When CoAl (space group Pm-3m) (in tension along [100], other stresses relaxed) is calculated with PBEsol (remark: past the first instability in r2SCAN), the true tensile stress at 27.5% strain is 23.1 GPa, the true tensile stress at 30% strain is 25.3 GPa, the true tensile stress at 32.5% strain is 27.9 GPa, the true tensile stress at 35% strain is 30.6 GPa, the true tensile stress at 37.5% strain is 33.3 GPa and the true tensile stress at 40% strain is 35.8 GPa. We ran r2SCAN on an ordered alloy with Zn on 1 of 16 Cu sites in Cu (space group Fm-3m) (charge-neutral Cu15Zn supercell (Im-3m) under uniaxial tensile stress along [110]) and found that its true tensile stress at 1% strain is 1.41 GPa, its true tensile stress at 2.5% strain is 3.07 GPa, its true tensile stress at 5% strain is 4.75 GPa, its true tensile stress at 6.2% strain is 5.11 GPa, its true tensile stress at 7.5% strain is 5.16 GPa and its true tensile stress at 8.1% strain is 5.10 GPa.